Computed values

We ran DFT (PBEsol) on the CaIn<sub>2</sub>Ir<sub>4</sub>Sn<sub>4</sub>(001) surface (I-42m, No. 121) (9.6-Å-thick slab) and found that its work function is 4.62 eV.
We ran DFT (PBEsol) on the (110) surface of rock-salt SnAs (Fm-3m) (16.2 Å film) and found that its work function is 4.58 eV.
We ran r²SCAN+SOC on the TaW<sub>4</sub>Mo<sub>4</sub>(100) surface (I4/mmm, No. 139) (4.7-Å-thick slab) and found that its work function is 3.93 eV.
When the BaAg<sub>3</sub>Sb<sub>2</sub>(110) surface (C2/m, No. 12) (13.2-Å-thick slab) is calculated with mBEEF, the work function is 3.54 eV.